Calculated properties

We ran PBEsol on TiTa2Nb2N5 in R-3m and found that its electronic density of states near the Fermi level (within about 0.2 eV) is 0.447 states/eV per atom.
We ran LDA on RePtSb in F-43m (on the lattice of MnPtSb) (remark: doubtful) and found that its lowest optical phonon frequency at Γ (imaginary shown as negative) is 95.26 cm⁻¹.
When PbGe2SiO8 in P2 is calculated with SevenNet-l3i5 (machine-learned potential), the lowest optical phonon frequency at Γ (imaginary shown as negative) is 116.8 cm⁻¹.
When FeCr2Te4 in Fd-3m is calculated with HSE06, the calculated band gap is 0.00 eV.